Formula & Symmetry & Theory & Remark & Formation energy referenced to the Cmmm phases of Mn$_6$Co$_5$Ge and Mn$_6$Fe$_5$Ge [meV/atom] \\
\hline
Mn6Fe3Co2Ge & Cmmm & optPBE-vdW & doubtful: it includes the strain energy of another functional's geometry & 7.509 \\